Calculated properties

Ta$_{2}$CrIr in P4/mmm, -3.6% biaxial strain parallel to (001), zero out-of-plane strain by LDA => electronic density of states near the Fermi level (within about 0.2 eV) 0.542 states/eV per atom, mean Fermi speed 4.257 10⁵ m/s, strain energy E$_{s}$ 74.72 meV atom⁻¹, average in-plane normal stress (+ tensile, − compressive) -24.48 GPa
MgB2C2 in I4/mcm by GGA-PBEsol => E$_{f}$ -0.02 eV per atom